compound, symmetry, theory, result
HfTiSSe3, P3m1, r2SCAN+rVV10, lowest optical phonon at the zone centre (negative if imaginary) 25.00 cm⁻¹
SrRu2Ga3, P6/mmm, GGA-PBEsol, bulk modulus 114 GPa